Computed values

- trigonal CaBi$_2$O$_6$ (P-31m): r²SCAN percent change of axes for 1 percent of volume (a) 0.14, percent change of axes for 1 percent of volume (c) 0.72
- BiF5 (I4/m): r2SCAN+rVV10 percent change of axes for 1 percent of volume (a) 0.46, percent change of axes for 1 percent of volume (c) 0.07
- Ba2FeReO6 (I4/mmm): r2SCAN+U (remark: In frozen waves, with the same functional and other k-points, the mode nearest to the one at 408 cm⁻¹ lies at 391, so that frequency is doubtful) percent change of axes for 1 percent of volume (a) 0.40, percent change of axes for 1 percent of volume (c) 0.20
- hexagonal YbRh$_6$As$_4$ (P-6m2): r²SCAN percent change of axes for 1 percent of volume (a) 0.31, percent change of axes for 1 percent of volume (c) 0.37
- tetragonal La$_3$Cu$_4$P$_4$O$_2$ (I4/mmm): r²SCAN percent change of axes for 1 percent of volume (a) 0.27, percent change of axes for 1 percent of volume (c) 0.46
- rhombohedral Ca$_4$CoO$_6$ (R-3c): r2SCAN+U percent change of axes for 1 percent of volume (a) 0.36, percent change of axes for 1 percent of volume (c) 0.28
- Mo3Se4 (R-3): r²SCAN percent change of axes for 1 percent of volume (a) 0.39, percent change of axes for 1 percent of volume (c) 0.23
- orthorhombic YIrSi (Pnma): r²SCAN percent change of axes for 1 percent of volume (a) 0.31, percent change of axes for 1 percent of volume (b) 0.28, percent change of axes for 1 percent of volume (c) 0.40
- monoclinic Cu$_2$MoO$_5$ (C2/m): r²SCAN percent change of axes for 1 percent of volume (a) 0.27, percent change of axes for 1 percent of volume (b) 0.40, percent change of axes for 1 percent of volume (c) 0.63
- monoclinic Ca$_2$Ge$_3$O$_8$ (C2/m): r²SCAN percent change of axes for 1 percent of volume (a) 0.45, percent change of axes for 1 percent of volume (b) 0.33, percent change of axes for 1 percent of volume (c) 0.23
- AsO2 (Pnma): r2SCAN+rVV10 percent change of axes for 1 percent of volume (a) 0.64, percent change of axes for 1 percent of volume (b) 0.03, percent change of axes for 1 percent of volume (c) 0.32
- rhombohedral CrF$_3$ (R-3c): r2SCAN+U percent change of axes for 1 percent of volume (a) 0.51, percent change of axes for 1 percent of volume (c) -0.03